{"formula": "Re₂Al", "sg": "#139", "case": "(103) facet", "xc": "r2SCAN meta-GGA", "vacuum work function [eV]": 5.12}
{"formula": "CsGaP", "sg": "Immm", "case": "(011) surface", "xc": "r2SCAN+rVV10", "vacuum work function [eV]": 2.94}